Calculated properties

| formula | symmetry | case | functional | electron work function [eV] |
|---|---|---|---|---|
| Y₃CuSn₂(001) surface | Pnma | - | r²SCAN+rVV10 | 3.70 |
| NiAl2 | I4/mmm | (100) surface, no spin | DFT-r2SCAN | 4.60 |
| SrTh₃As₄(102) surface | Pmmm | - | r²SCAN+rVV10 | 3.01 |
| NdMg₂Ag(110) surface | Fm3̄m | - | DFT-r2SCAN | 3.37 |